Computed values

otherwise H-terminated Si(110), band of the torsion of SiH bonded to Si (mixed with the bend of H bonded to two Si; one mode per cell) at the reacting site after the step SiH2Cl* → SiH* + HCl(g) (at two bonded surface atoms (Si-SiH2Cl and Si-H)), cell area 1.3 nm²; PBEsol (remark: not checked against measurements; the product may have lower forms; rough, from few k-points); infrared band strength per cell, summed over the two in-plane axes 12 km/mol